When the gas-phase reaction of CoCl2 with H2O giving the oxidative-addition product CoH(OH)Cl2 is calculated with ωB97M-V//ωB97X-D3(BJ) (remark: this method missed its lab check on transition metals' reaction enthalpies; a species has a lower, rearranged form), the reaction enthalpy at 298 K is 261.3 kJ/mol, the Gibbs energy of reaction at 100 °C and 1 bar is 307.4 kJ/mol, the Gibbs energy of reaction at 200 °C and 1 bar is 319.4 kJ/mol, the Gibbs energy of reaction at 300 °C and 1 bar is 331.2 kJ/mol and the Gibbs energy of reaction at 400 °C and 1 bar is 342.8 kJ/mol. When the complex formed by Zn-site Cu and O-site S in B4 ZnO (charge +2, spin 1/2, about C1 symmetry, nucleus: O with 4 Zn at 1.94 to 1.99 Å, 5.43 Å from the atom with the most spin) is calculated with DD-PBE0 on HSE06 geometries, the isotropic ¹⁷O hyperfine coupling a is -5.74 MHz, the axial ¹⁷O hyperfine coupling b (A∥ = a + 2b) is -1.91 MHz, the quadrupole coupling eQVzz/h of ¹⁷O is -0.80 MHz and the net spin on the atom (in its Voronoi cell) is 0.012 electrons. When the recoil ejection of F from the surface of fluorinated monoclinic HfO2(001), with 7.6 bridging F per nm², then modified (added HF: 0.9 per nm²) (primary knock-on atom F in the topmost position, 1 F–Hf bond to the slab, directed along the normal toward vacuum, 1.06 nm² cell, 0 K) is calculated with PBEsol on r2SCAN geometries (remark: not checked against measurements), the frozen-atom removal energy (to take neutral F far away with every atom frozen) is 7.53 eV. We ran r2SCAN ΔSCF on Ga on Si's site next to a vacancy of C in 4H-SiC (P63mc) (4H polytype, charge -1, on the C site with 4 Si at 1.89 Å and the Si site with 4 C at 1.89 to 1.90 Å, atom: C with 3 Si at 1.85 to 1.89 Å and 1 Ga at 2.08 Å, 2.1 Å from the defect) (remark: such values missed their lab check) and found that its core-level C 1s binding-energy shift (relative to the same site in the perfect crystal) is -0.67 eV, its core-level C 1s binding-energy shift (relative to the mean over C's sites in the perfect crystal) is -0.65 eV, its initial-state part of the C 1s shift (relative to the same site in the perfect crystal) is -0.45 eV and its final-state (screening) part of the C 1s shift (relative to the same site in the perfect crystal) is -0.22 eV. When ZrCp(NMe2)3 adsorbed on GaN(0001), with NH2 on three in four of the top Ga atoms and NH3 on the rest (associative (non-dissociative) adsorption at 0.95 nm⁻²) is calculated with HSE06-D3//r2SCAN+rVV10 (remark: not checked against measurements; the slab has an unscreened polarization field), the adsorption energy (negative if bound) is -0.82 eV. We ran RPBE//r2SCAN+rVV10 on the reaction GaMe3 → GaMe2* + Me* (dissociative adsorption) on monoclinic ZrO2(-111), bare (1.33 nm² surface cell) (remark: not checked against measurements) and found that its adsorption energy before reaction (negative if bound) is 0.19 eV and its reaction energy (from the separated reactants to the product) is 0.29 eV. When gas-phase ligand exchange between NiCl2 and AlH(CH3)2 to form NiHCl and Al(CH3)2Cl is calculated with CCSD(T)//ωB97X-D3(BJ) (remark: not checked against measurements; a large T1 diagnostic), the reaction enthalpy at 298 K is -24.6 kJ/mol. When Ni at the coincidence boundary between Rh (111) and Ti (0001) (energetically preferred site, coverage of one solute per 1.00 nm², surface cells matched 16:13, misorientation 13.9°, Ti in-plane strains 1.6% and 1.6%) is calculated with r2SCAN (remark: an idealized interface, with no sites tried inside the Ti; a lower structure may exist), the shortest Ni-Ti distance from the solute is 2.27 Å, the shortest Ni-Rh distance from the solute is 2.50 Å, the Hirshfeld magnetic moment of the Ni solute is 0.00 μB and the Voronoi volume of the Ni solute is 12.8 Å³. When the metal atom (of those within 4 Å) whose 1s level changes most at interstitial H (charge +1) in amorphous ternary oxide containing indium and gallium in a mole ratio of 1 to 5 is calculated with HSE06 ΔSCF on r2SCAN geometries (remark: not checked against measurements; a learned potential made the glass; without the cell's charged background, about 0.2 eV higher per unit of positive charge; some sites include a lasting rearrangement of the glass), the core-level In 3d binding-energy shift (relative to its element's mean in the defect-free film, lowest of 8 sites where that is In) is -0.38 eV, the core-level In 3d binding-energy shift (relative to its element's mean in the defect-free film, highest of 8 sites where that is In) is 0.37 eV, the core-level In 3d binding-energy shift (relative to its element's mean in the defect-free film, mean over the 3 sites where it's bonded to 5 O) is 0.03 eV and the core-level In 3d binding-energy shift (relative to its element's mean in the defect-free film, mean over the 5 sites where it's bonded to 6 O) is -0.10 eV. When a Zn atom (bonded to 5 O; 3.00 Å from the defect) at interstitial H (charge -1; as H on metal; nearest metals Ga at 1.6 Å, Zn at 2.2 Å, Ga at 2.5 Å, Zn at 2.9 Å and Zn at 3.0 Å) in amorphous ternary oxide containing gallium and zinc in a mole ratio of 1 to 1 is calculated with HSE06 on r2SCAN geometries (remark: such values missed their lab check; a learned potential made the glass; usually not the lowest form at this charge), the quadrupole coupling C_Q of ⁶⁷Zn is -17.3 MHz. When Al(C2H5)3(ads) on NiAl(100) with Al termination is calculated with rev-vdW-DF2 (remark: some starts fell apart, so it may be short-lived), the zero-point energy change on adsorption is 0 eV, the work function change on adsorption (one adsorbate per 1.0 nm²) is -0.41 eV and the highest harmonic wavenumber of the adsorbate is 3015 cm-1. We ran HSE06 ΔSCF on a Si atom (bonded to 2 O at 1.64 Å, 1 C at 1.86 Å and 1 Si at 2.53 Å; 1.5 Å from the defect's centre; 1.0 Å into the amorphous SiO2 from the interface at the C face (000-1) of 4H-SiC) at an O vacancy (charge 0; 1.5 Å into the amorphous SiO2 from the interface at the C face (000-1) of 4H-SiC) in a stack of nitrided SiO2 on the (0001) and (000-1) faces of 4H-SiC (remark: atoms' shifts narrowly missed their lab check; one small model of the interface; the frozen core made Si's shifts 12% too large in test molecules) and found that its core-level Si 2p binding-energy shift (relative to the same atom without the defect) is -0.74 eV. When an O atom (neighbours Ga at 1.86 Å (which has 5 O), Ga at 1.86 Å (3 O), Zn at 1.99 Å (5 O); 3.25 Å from the defect) at an O vacancy (charge +1; the missing O was bonded to 3 Ga; nearest metals Ga at 1.9 Å, Ga at 2.1 Å, Ga at 2.9 Å, Ga at 3.0 Å and Zn at 3.5 Å) in amorphous ternary oxide containing gallium and zinc in a mole ratio of 5 to 1 is calculated with LAK on r2SCAN geometries (remark: a learned potential made the glass; this form is never the stable one in HSE06), the net s spin on the atom (in its PAW sphere) is 0.004 electrons and the net p spin on the atom (in its PAW sphere) is 0.041 electrons. We ran r2SCAN+rVV10 on EtSH adsorbed on bare α-Al2O3(1-102) (coverage 0.82 per nm², intact) (remark: at best metastable, as a reacted form is lower in r2SCAN+rVV10) and found that its deformation energy of the surface is 0.28 eV, its deformation energy of the adsorbate is 0.10 eV, its interaction energy of the deformed adsorbate and surface is -1.69 eV and its nonlocal dispersion term of the adsorption energy is -0.34 eV. When gaseous Cu(Me-amd)2 (name: bis(N,N'-dimethylacetamidinato)copper) is calculated with ωB97M-V without VV10//ωB97X-D3(BJ), the dipole moment is 0.01 D. When Sn-doped BaZrO3 perovskite (4 Sn replacing Zr per 8 f.u.) (one special quasirandom structure, stress-free, space group P42/mmc) is calculated with r2SCAN+rVV10 (remark: not checked against measurements), the calculated band gap is 3.65 eV. When near-interface O vacancy in HfSiO4/Si(001) (4.4 Å into the amorphous HfSiO4 from interface 2, the lower (001) face of Si against HfSiO4, at a site bonded to 1 Hf + 2 Si, Fermi level at the VBM of Si, against O2 molecules) is calculated with r2SCAN (remark: one site in one model; includes a wider rearrangement of the stack; not converged with the cell's size; not checked against measurements), the formation energy (charge 0) is 5.26 eV. When N-on-O substitutional defect near the amorphous Al2O3/amorphous InGaZnO4 heterointerface (a-InGaZnO4 side of interface 2, d = 2.7 Å) is calculated with TASK (remark: one site in one model; the glass itself may hold the carrier; the defect moves or rebonds away from this site; an unsure charge correction; the same calculation in HSE06 missed its lab check), the transition level above valence band of amorphous InGaZnO4 (+5/+4) is 0.65 eV. When CH3F adsorbed on Si/Ti-terminated Ti5Si3(0001) is calculated with detailed balance with unit sticking on rev-vdW-DF2 (remark: this method missed its lab check on binding energies; the program warned about an electronic state), the log10 of the desorption rate constant in s⁻¹ (200 °C) is 9.6, the log10 of the desorption rate constant in s⁻¹ (300 °C) is 10.5 and the log10 of the desorption rate constant in s⁻¹ (400 °C) is 11.0. We ran LC-ωPBE-D3(BJ)/SMD//B3LYP-D4 on reaction of aqueous HF2⁻ with the B(NH2)2–NHB(NH2)2 cluster (BN model) breaking the B–N bond (with 3 extra explicit water molecules and 1 M etchant, via an associative route) (remark: this method missed its lab check) and found that its Gibbs energy of the product complex relative to the separated reactants (25 °C) is -10.0 kJ/mol. We ran r2SCAN+rVV10 on the band of the Si-O stretch of OH bonded to Si (mixed with the bend of OH bonded to Si; motion of the slab's own bonds; the higher in wavenumber of 2 such; 4 modes per cell) at the reacting site after the step O-H* + Si(nPr)(OMe)3 → O-Si(nPr)(OMe)2* + MeOH on SiO2(101) (α-cristobalite, 4.9 single silanols/nm²) (1.6 nm² supercell) (remark: such values missed their lab check in r2SCAN+rVV10; the product may have lower forms) and found that its harmonic wavenumber of the band's lowest mode is 957 cm-1, its harmonic wavenumber of the band's highest mode is 1009 cm-1, its harmonic wavenumber (as seen by a field normal to the surface) is 963 cm-1 and its harmonic wavenumber (as seen by a field parallel to the surface) is 970 cm-1. When an O atom (bonded to 3 Ga; to 2 Ga and 1 Zn without the defect; 2.73 Å from the defect) at interstitial H (charge -1; as H on metal; nearest metals Ga at 1.8 Å, In at 1.9 Å, Ga at 2.2 Å, Ga at 3.2 Å and Ga at 3.3 Å) in a-InGaZnO (In:Ga:Zn = 1:4:1) is calculated with HSE06 on r2SCAN geometries (remark: such values missed their lab check; a learned potential made the glass; usually not the lowest form at this charge; includes a lasting rearrangement of the glass), the quadrupole coupling C_Q of ¹⁷O is 5.50 MHz. We ran optB88-vdW//rev-vdW-DF2 on the Ir(acac)(CO)2* → Ir(CO)2* + acac* step on iridium (111) precovered with 11.2 Al per nm² (1.61 nm² cell, acac: acetylacetonate) (remark: the same calculation in rev-vdW-DF2 missed its lab check on clean surfaces' barriers; the surface itself rearranges; the layer rearranges into a higher form than its reference, and a lower one may exist; the search may have missed a lower arrangement of the layer; no saddle was found on the path) and found that its energy of the proposed path's top relative to the gas-phase reactant is -4.05 eV. We ran harmonic transition-state theory on r2SCAN+rVV10//rev-vdW-DF2 on the reaction Ru(CH2CHCHCH2)(PhEt)* + O* → Ru(PhEt)* + CH2CHCHCH2O* on Ru(0001) (PhEt: ethylbenzene) (remark: the same calculation in rev-vdW-DF2 missed its lab check on barriers; a bond is so stretched that an adsorbate may be little more than its pieces; the barrier may be far too high, as the path may not begin at the reactant's lowest pose; only an estimate, as no saddle converged) and found that its log10 of the forward rate constant in s⁻¹ (200 °C, per site at unit coverages) is -9.8, its log10 of the forward rate constant in s⁻¹ (300 °C, per site at unit coverages) is -5.9 and its log10 of the forward rate constant in s⁻¹ (400 °C, per site at unit coverages) is -3.2.